First-principles data

| crystal | space group | case | functional | remark | result |
|---|---|---|---|---|---|
| H at an interstitial site in amorphous In-Ga oxide (In:Ga = 1:2 at. ratio) | - | N = 180 atoms, sample 4, E_F − E_CBM = 0, with respect to ½H2 | DFT (r2SCAN) | a learned potential made the glass; the activation energy is too high, to judge by measurements | E_form,min + E_mig (long-range), charge +1 0.35 eV |
| amorphous 1:3:2 indium-gallium-zinc oxide | - | O atom (bonded to 2 Ga and 1 Zn at 1.82 to 1.96 Å), quenched sample no. 7, free of defects | HSE06 on r2SCAN geometries | such values missed their lab check; a learned potential made the glass | NQCC C_Q for ¹⁷O 5.94 MHz |
| non-polar orthorhombic (Pbcn) Hf0.5Zr0.5O2 with La on 12.5% of the cation sites and F on 6.25% of the anion sites | - | stress-free, one quasi-random Hf14Zr14La4O60F4 cell | r2SCAN+rVV10 | - | volume per cation 36.77 Å3 |
| CoCp2 adsorbed on fluorinated wurtzite ZnO(10-10), with 11.9 F per nm² | - | molecular adsorbate, areal density 0.75 nm⁻² | rev-vdW-DF2//r2SCAN+rVV10 | not checked against measurements; a self-trapped state could be lower; the gap nearly closes, so it's sensitive to the cell and method; the surface is metastable, as it has a lower form | E_ad (negative values indicate attraction to the surface) -2.17 eV |
| CF on bare C54-phase TiSi2(001) | - | molecular adsorbate, areal density 0.64 nm⁻² | r2SCAN+rVV10 | the thin slab distorts; the surface is metastable, as it has a lower form; at best metastable, as a reacted form is lower in r2SCAN+rVV10 | minimum C-Ti distance between adsorbate C and surface Ti 2.45 Å; minimum C-Si distance between adsorbate C and surface Si 1.86 Å; maximum adsorption-induced C–F bond length change 0.129 Å |
| (Pb + Ta)-doped rutile TiO2 (8-f.u. cell, Ti sites substituted with 1 Pb and 2 Ta) | - | stress-free monoclinic cell (Cm), most stable ordering examined, axes of the rutile prototype with a ≤ b, constant-strain values for one domain at 0 K | r2SCAN+rVV10 with PBEsol's Born charges and ε∞ | this method missed its lab check; the cell is polar, so this may be a frozen ferroelectric's response; undoped rutile TiO2 comes out much too soft | average static dielectric constant 34.7; ε_s along a 31.1; zero-frequency dielectric constant for E ∥ b 31.1; c-axis static dielectric constant 42.1 |
| polar Pca2₁ phase of Hf0.5Zr0.5O2 with 12.5 cat.% Gd and 12.5 cat.% Ta | - | cell relaxed to zero stress, single Hf12Zr12Gd4Ta4O64 SQS, all units switched together through Pbcm, oxygen penetrating the cation planes | r2SCAN+rVV10 | not checked against measurements | polarization switching barrier 127.5 meV per formula unit; energy of the switched state referenced to the as-built state, dopants staying on the same sites 0.4 meV per formula unit; P_s = ΔP/2 along the c axis 66.9 μC/cm² |
| TiN(111) with a mixed O/OH termination (O:OH = 2:1) filling all sites of the next N layer | - | surface O atom (bonded to H and 3 Ti; donating an H bond to N; level with the adsorbate-free surface's top heavy atom) beside reacted N2O (split into N2 (with no bond to the surface) and O (on Ti)), at a coverage of 1.08/nm² | RPBE ΔSCF on r2SCAN+rVV10 geometries | its lab check passed, but had no case like this; an idealized termination; other products may be lower | binding energy E_b of the oxygen 1s level with respect to the Fermi energy after calibration to one experimental line 532.30 eV |
| Ru(hfac) adsorbed on Ru(0001) | - | hfac: hexafluoroacetylacetonate | rev-vdW-DF2 | - | shortest bond from adsorbate Ru to surface Ru 2.31 Å; nearest surface Ru distance from adsorbate C 2.20 Å; nearest surface Ru distance from adsorbate O 2.03 Å; ruthenium–oxygen bond length in the adsorbate 1.91 Å; largest O-C bond length inside the adsorbate 1.39 Å; largest C-C bond length inside the adsorbate 1.53 Å |
| diamond-cubic Ge | Fd-3m | Be migration by the interstitial mechanism, path: the lowest for long-range travel, charge +2 | DFT (r2SCAN) | this method missed its lab check | isotropic part of the saddle-point elastic dipole tensor relative to the orientation-averaged ground state (positive for expansion) -1.3 eV |
| gaseous SnEt | - | - | PBE0-D3(BJ) | - | distance from the central Sn to the ligand C atom 2.199 Å; IAO atomic charge at the Sn centre 0.28 e; net atomic charge of the central tin atom by Bader partitioning 0.43 e |
| gaseous Zr(NEtMe)3⁻ | - | singlet, anion of: tris(ethylmethylamido)zirconium | r2SCAN-D4//ωB97X-D3(BJ) | more diffuse functions might bind the anion more | singlet–triplet electronic energy gap (E_T − E_S) 0.23 eV |
| palladium silicide (Pd2Si) | P-62m | suspended (0001)-oriented film, 0.19 nm in thickness,, 1 atomic layer, both faces Pd/Si-terminated and cut 1.75 Å above the next Pd/Si layer, 300 K, current along [1-100] | PBEsol + non-self-consistent spin-orbit coupling on rescaled r2SCAN geometries | not checked against measurements | ballistic electrical conductance per unit width with a rigid -0.2 eV shift of the Fermi level 2.69 G₀/nm; ballistic electrical conductance per unit width with a rigid -0.1 eV shift of the Fermi level 2.70 G₀/nm; ballistic electrical conductance per unit width with a rigid +0.1 eV shift of the Fermi level 3.16 G₀/nm; ballistic electrical conductance per unit width with a rigid +0.2 eV shift of the Fermi level 3.71 G₀/nm |
| silicon (Si) | - | nearest-neighbor As_{Si}–As_{Si} pair, global-minimum configuration found for each charge state | DFT (r2SCAN) | the pair may not be bound | lowest principal value of the defect elastic dipole, q = +2, Fermi energy at the valence-band maximum (expansion positive) 3.5 eV; intermediate principal value of the elastic dipole tensor (positive = expansive) for charge state +2, Fermi level at the VBM 3.5 eV; P_1 in the +2 charge state for E_F = E_v (elastic dipole principal values ordered P_1 ≥ P_2 ≥ P_3, positive for dilatation of the crystal) 3.8 eV |
| Rh(CH3)(PF3)2* dissociation into Rh(PF3)2* and CH3* on Rh(211) | - | - | harmonic transition-state theory on r2SCAN+rVV10//rev-vdW-DF2 | the same calculation in rev-vdW-DF2 missed its lab check on barriers; the slab's lower magnetic state isn't used | log10 of the forward rate constant in s⁻¹ at 200 °C 12.0; log10 of the forward rate constant in s⁻¹ at 300 °C 12.2; log10 of the forward rate constant in s⁻¹ at 400 °C 12.4; log10(k_rev/s⁻¹) at 300 °C, per site at unit coverages 6.5 |
| bare Ir(111) slab | - | Hf atom (in C6H18HfN3; bonded to 3 N, and to 3 Ir of the surface) of the adsorbed product of the step Hf(NMe2)4 → Hf(NMe2)3* + NMe2*, at a coverage of 0.98/nm² | r2SCAN+rVV10 | the product may have lower forms | shortest Hf–N bond length 2.05 Å; longest Hf-N bond distance 2.13 Å; minimum adsorbate–substrate bond length d(Hf–Ir) 2.58 Å; length of the longest bond from hafnium to surface iridium 2.84 Å; height relative to the topmost heavy atom of the surface before adsorption 2.3 Å |
| amorphous In-Zn mixed oxide with a molar In-to-Zn ratio of 1:3 | - | O atom (neighbours Zn at 1.93 Å (which has 4 O), Zn at 2.03 Å (4 O), Zn at 2.11 Å (4 O), In at 2.15 Å (5 O); 2.37 Å from the defect) at an O vacancy holding one H (charge -1; as H on metal; the missing O was bonded to 1 In and 3 Zn; nearest metals Zn at 1.5 Å, Zn at 2.0 Å, Zn at 2.1 Å, In at 2.1 Å and In at 3.5 Å) | DFT (r2SCAN) | not checked against measurements; a learned potential made the glass; it may ionize in a larger cell; metals trap two of the electrons, and in HSE06 such forms are almost never as stable as charge +1; without the cell's charged background, about 0.2 eV higher per unit of positive charge; with the core hole its sign may differ | initial-state contribution to the O 1s binding energy shift from the average over O atoms in the defect-free film -0.23 eV; initial-state chemical shift of the O 1s XPS binding energy from the same atom's defect-free value -0.35 eV |
| the gas-phase reaction Zr(MeCp)2Me(OMe) + H2O → Zr(MeCp)2(OH)(OMe) + CH4 | - | - | ωB97M-V//PBE0-D3(BJ) | not checked against measurements | ΔH_rxn at 298 K -144.3 kJ/mol; ΔG (298 K, 1 bar) -142 kJ/mol; ΔG (500 K, 1 bar) -140 kJ/mol; ΔG (700 K, 1 bar) -138 kJ/mol |
| monoclinic (P21/c) HfO2 with Y on 6.25% of the cation sites and Ta on 6.25% of the cation sites | - | clamped to the polar phase's (001) plane at 0% biaxial strain, in its own lowest orientation, one quasi-random Hf28Y2Ta2O64 cell | DFT-PBEsol | not checked against measurements | shortest pseudocubic lattice parameter 5.029 Å; intermediate pseudocubic lattice parameter 5.235 Å; longest cell edge in the pseudocubic setting 5.268 Å |
| Cu2Mo3Se4 | P-1 | r²SCAN geometry, a < b < c setting | PBEsol + Boltzmann transport with a constant mean free path | not checked against measurements | transverse ordinary magnetoresistance Δρ/ρ_0 (three-axis mean, B × mean free path = 100 T·nm) 2.3 %; transverse ordinary magnetoresistance Δρ/ρ_0 (three-axis mean, B × mean free path = 1000 T·nm) 64 %; ordinary (orbital) longitudinal magnetoresistance averaged over three axes at a field–mean-free-path product of 100 T nm 1.4 %; ordinary (orbital) longitudinal magnetoresistance averaged over three axes at a field–mean-free-path product of 1000 T nm 31 % |
| monoclinic (P21/c) HfO2 with Ca on 3.12% of the cation sites and compensating vacancies on 1.56% of the O sites | - | clamped to the polar phase's (001) plane at +3% biaxial strain, in its own lowest orientation, one quasi-random Hf31CaO63 cell | HSE06 on r2SCAN+rVV10 geometries | not checked against measurements | relative energy (polar Pca2_1 film = 0) -119.1 meV per formula unit |
| Ni4SiY | Cmmm | averaged over orientations, grain-boundary-free, specularity parameter 0, a shorter than b | PBEsol + a Boltzmann size-effect model | not checked against measurements; its bulk resistivity comes from a calculation that missed its lab check | resistivity at 295 K for a film thickness of 5 nm 26.1 micro-ohm cm; resistivity at 295 K for a film thickness of 10 nm 20.5 micro-ohm cm; resistivity at 295 K for a film thickness of 20 nm 17.6 micro-ohm cm; resistivity at 295 K for a film thickness of 50 nm 15.9 micro-ohm cm |
| W(110) (clean surface) | - | reaction [S]* + Hf(OtBu)4 → OtBu* + [S]Hf(OtBu)3* (Hf(OtBu)4 = tetrakis(tert-butoxo)hafnium) at a full inhibitor layer of butanethiol (bound by BuSH → C4H9* + S* + ½ H2; 2.7 per nm²), less one molecule per cell,, slab cell with a surface area of 1.48 nm² | r2SCAN+rVV10 | not checked against measurements; from a constrained structure, not a true saddle | E_TS relative to the separated reactants 0.00 eV; ΔE‡ (from the adsorbed state) 1.25 eV |
| reduced-density amorphous InGaZnO4 (ρ = 5.24 g cm⁻³) | - | O atom (bonded to 2 Ga and 2 Zn; 2.96 Å from the defect) at interstitial H (charge -1; as H on metal; nearest metals In at 1.7 Å, Ga at 2.7 Å, Zn at 3.0 Å, Zn at 3.3 Å and Ga at 3.5 Å) | DFT (r2SCAN) | not checked against measurements; a learned potential made the glass; usually not the lowest form at this charge; without the cell's charged background, about 0.2 eV higher per unit of positive charge; with the core hole its sign may differ | initial-state contribution to the O 1s binding energy shift from the average over O atoms in the defect-free film 0.35 eV; initial-state chemical shift of the O 1s XPS binding energy from the same atom's defect-free value -0.01 eV |